First-principles data

Calculations on the reaction Al(CH3)3F* + MoF5* → Al(CH3)2F* + Mo(CH3)F5* on Mo(110) with RPBE//rev-vdW-DF2 (remark: the barrier may be far too high, as the path may not begin at the reactant's lowest pose; only an estimate, as no saddle converged; a reactant or product has no intact minimum) yield a transition-state energy relative to the separately adsorbed reactants of 2.40 eV. Calculations on CH2CHCHCHCHCHCC* + O* → CHCHCHCHCHCHCC* + OH* on Cu(111) with optB88-vdW//rev-vdW-DF2 (remark: the same calculation in rev-vdW-DF2 missed its lab check) yield a transition-state energy relative to the separately adsorbed reactants of 1.09 eV. Calculations on NH2* + O* → NH* + OH* on δ-Ni2Si(100) (Ni termination, b < a < c) with r²SCAN+rVV10//rev-vdW-DF2 (remark: the same calculation in rev-vdW-DF2 missed its lab check; a lower minimum lies just before the saddle) yield a transition-state energy relative to the separately adsorbed reactants of 0.88 eV. With optB88-vdW//rev-vdW-DF2, we obtain for the elementary step SiCH3(ads) + H(ads) → CH4(ads) + Si(ads) on Ir(111) (remark: the same calculation in rev-vdW-DF2 missed its lab check) a transition-state energy relative to the separately adsorbed reactants of 2.21 eV. With rev-vdW-DF2, we obtain for CH2CH* + O* → C2H2* + OH* on Co(0001) (remark: this method missed its lab check) a transition-state energy relative to the separately adsorbed reactants of 0.89 eV. With RPBE//rev-vdW-DF2, we obtain for the reaction Me-amd* + O* → CH3NC(CH3)NCH2* + OH* on Ru(10-11) (Me-amd: N,N'-dimethylacetamidinate) a transition-state energy relative to the separately adsorbed reactants of 1.64 eV. Calculations on the ALD surface step Ti(CH3)F3* + H* → TiF3* + CH4* on the Al-terminated γ-TiAl(110) slab with optB88-vdW//rev-vdW-DF2 (remark: the same calculation in rev-vdW-DF2 missed its lab check; a much lower path may exist) yield a transition-state energy relative to the separately adsorbed reactants of 1.37 eV. Calculations on Ru(C2H5)Cl(CO)3* + H* → RuCl(CO)3* + C2H6* on Al-terminated RuAl(100) with optB88-vdW//rev-vdW-DF2 (remark: the same calculation in rev-vdW-DF2 missed its lab check; a much lower path may exist) yield a transition-state energy relative to the separately adsorbed reactants of 1.68 eV. Calculations on the Langmuir–Hinshelwood step cyclo[CCHCHCHCHCH](a) + O(a) → cyclo[CCCHCHCHCH](a) + OH(a) over Rh(211) with optB88-vdW//rev-vdW-DF2 (remark: the same calculation in rev-vdW-DF2 missed its lab check) yield a transition-state energy relative to the separately adsorbed reactants of 1.23 eV. With RPBE//rev-vdW-DF2, we obtain for Ta(NH)I* + H* → Ta(NH)* + HI* on the N-terminated ε-TaN(10-11) surface (remark: only an estimate, as no saddle converged; the top lies below the separated reactants or products) a transition-state energy relative to the separately adsorbed reactants of 2.63 eV. With optB88-vdW//rev-vdW-DF2, we obtain for the reaction Ti(N(CH3)2)2Cl2* + H* → Ti(N(CH3)2)Cl2* + HN(CH3)2* on Si-terminated C54-TiSi2(111) (remark: the same calculation in rev-vdW-DF2 missed its lab check) a transition-state energy relative to the separately adsorbed reactants of 1.30 eV. Calculations on WHCl5* + H* → WCl5* + H2* on W(110) with rev-vdW-DF2 (remark: this method missed its lab check; a pose with a barely broken bond is lower; only an estimate, as no saddle converged) yield a transition-state energy relative to the separately adsorbed reactants of 1.59 eV. Calculations on the reaction NH3* + O* → NH2* + OH* on the Ni/Si-terminated NiSi(111) surface with RPBE//rev-vdW-DF2 yield a transition-state energy relative to the separately adsorbed reactants of 0.63 eV. Calculations on SiN(CH3)2* + H* → HN(CH3)2* + Si* on the Si-terminated IrSi(011) surface (b < a < c) with r²SCAN+rVV10//rev-vdW-DF2 (remark: the same calculation in rev-vdW-DF2 missed its lab check) yield a transition-state energy relative to the separately adsorbed reactants of 1.11 eV. With rev-vdW-DF2, we obtain for the reaction Ir(EtCp)(cod)* + H* → Ir(cod)* + EtCpH* on Al/Ir-terminated IrAl(110) (EtCpH: 1-ethylcyclopentadiene, cod: 1,5-cyclooctadiene) (remark: this method missed its lab check; the path may rise further; a lower path, on which other bonds change too, may exist; only an estimate, as no saddle converged) a transition-state energy relative to the separately adsorbed reactants of 1.74 eV. With optB88-vdW//rev-vdW-DF2, we obtain for the reaction SiH4* + Cl* → SiH3* + HCl* on Mo/Si-terminated tetragonal MoSi2(110) (remark: the same calculation in rev-vdW-DF2 missed its lab check; the top lies below the separated reactants or products) a transition-state energy relative to the separately adsorbed reactants of 1.15 eV.